Computed values

NiGe2 [Cmce], (311) surface, no spin by r²SCAN => surface energy per unit area 0.85 J/m2
Y2S3 [R-3c] by r²SCAN => B0 76 GPa
In5 Rh6 Ta1 [P2/m] by r²SCAN => calculated bandgap energy 0.00 eV
Ni2 P1 Tb1 [Pnma], (211)-oriented surface, NM calculation by r²SCAN => work function Φ 3.42 eV
Cu3 Li1 [P6_3/mmc], (0001)-oriented surface by RPBE (remark: relaxed again to a volume 9% larger than its try's) => energy of oxygen adsorption with the revised Perdew–Burke–Ernzerhof (RPBE) functional 0.41 eV, CO adsorption energy (RPBE) -0.54 eV, ΔE(*O) − ΔE(*CO) (GGA-RPBE) 0.95 eV
Ag24 Cd7 O32 [I23] by r²SCAN => formation energy from the elements -0.38 eV/atom
Ni1 O3 V1 [P-1] by r²SCAN => weighted surface energy of the Wulff shape 1.12 J/m2, fraction of the Wulff shape covered by the predominant {hkl} family 20 %, flatness of the minimum-surface-energy crystal shape 1.27, elongation of the equilibrium morphology 1.03, particle sphericity from the Wulff construction 0.93, energy of formation for a particle 5 nanometres in size -1.968 eV/atom
GeSi3C4 [Pmn21] by HSE06+D3 => average volume per atom 10.4 A^3/atom
1T-silicon ditelluride by r2SCAN+D4 => formation energy from the elements 0.04 eV/atom
chalcopyrite silver indium ditelluride, neutral Ag vacancy, silver-rich environment by r2SCAN+rVV10 => defect formation energy 0.43 eV
B2 Na1 O6 Ta1 [R-3] by HSE06 => calculated bandgap energy 5.71 eV
RbCuHfSeS2 [Cmcm] by HSE06 => calculated bandgap energy 1.33 eV